Q: What does r2SCAN+rVV10 give for RbPaSe2 (R-3m)?
A: The size of the spin moment per protactinium atom with spin-orbit interaction included is 1.26 Bohr magnetons.

Q: What does r2SCAN+rVV10 give for ScY<sub>2</sub>Te<sub>4</sub> (C2/m, #12)?
A: The size of the spin moment per scandium atom with spin-orbit interaction included is 0.29 Bohr magnetons.

Q: What does r2SCAN give for NpCdF<sub>6</sub> (R-3, #148)?
A: The size of the spin moment per neptunium atom with spin-orbit interaction included is 2.45 Bohr magnetons and the spin contribution to the total magnetic moment with SOC is 2.87 μB per formula unit.

Task: estimate the r2SCAN result for RhYbO<sub>3</sub> (Cmcm, #63).
Answer: size of the spin moment per ytterbium atom with spin-orbit interaction included 0.74 Bohr magnetons

Task: estimate the r2SCAN result for Co5Ni4Ir (P1).
Answer: size of the spin moment per cobalt atom with spin-orbit interaction included 2.01 Bohr magnetons, size of the spin moment per nickel atom with spin-orbit interaction included 0.80 Bohr magnetons, size of the spin moment per iridium atom with spin-orbit interaction included 0.70 Bohr magnetons and spin contribution to the total magnetic moment with SOC 13.03 μB per formula unit

Task: estimate the r2SCAN+rVV10 result for CrHfSe4 (C2/m).
Answer: size of the spin moment per chromium atom with spin-orbit interaction included 2.75 Bohr magnetons and spin contribution to the total magnetic moment with SOC 2.52 μB per formula unit

Task: estimate the r2SCAN result for UNa<sub>5</sub>S<sub>5</sub> (C2/m, #12).
Answer: size of the spin moment per uranium atom with spin-orbit interaction included 1.11 Bohr magnetons

Q: What does r2SCAN give for AmVO4 (Fddd)?
A: The size of the spin moment per americium atom with spin-orbit interaction included is 5.22 Bohr magnetons.

Q: What does r2SCAN+rVV10 give for PuPbLi<sub>2</sub>Cl<sub>8</sub> (P-1, #2)?
A: The size of the spin moment per plutonium atom with spin-orbit interaction included is 3.66 Bohr magnetons and the spin contribution to the total magnetic moment with SOC is 3.85 μB per formula unit.

Task: estimate the r2SCAN result for IrCaSr<sub>2</sub>O<sub>6</sub> (I4/m, #87).
Answer: size of the spin moment per iridium atom with spin-orbit interaction included 1.10 Bohr magnetons and size of the spin moment per oxygen atom with spin-orbit interaction included 0.15 Bohr magnetons

Task: estimate the r2SCAN result for BiYbO<sub>4</sub> (P2/c, #13).
Answer: size of the spin moment per ytterbium atom with spin-orbit interaction included 0.86 Bohr magnetons

Q: What does r2SCAN+rVV10 give for AmCsCl<sub>6</sub> (R-3m, #166)?
A: The size of the spin moment per americium atom with spin-orbit interaction included is 4.45 Bohr magnetons.

Task: estimate the r2SCAN+rVV10 result for PuLa<sub>2</sub>Ba<sub>3</sub>Te<sub>6</sub> (C2/m, #12).
Answer: size of the spin moment per plutonium atom with spin-orbit interaction included 5.21 Bohr magnetons and spin contribution to the total magnetic moment with SOC 5.95 μB per formula unit

Task: estimate the r2SCAN result for YbRe3O12 (P63/m).
Answer: size of the spin moment per ytterbium atom with spin-orbit interaction included 0.88 Bohr magnetons and spin contribution to the total magnetic moment with SOC 0.91 μB per formula unit

Task: estimate the r2SCAN+rVV10 result for Rb2LiNp2Se6 (C2/m).
Answer: size of the spin moment per neptunium atom with spin-orbit interaction included 2.63 Bohr magnetons

Task: estimate the r2SCAN result for Fe2Rh3Ir3 (Pmmm).
Answer: size of the spin moment per iron atom with spin-orbit interaction included 3.27 Bohr magnetons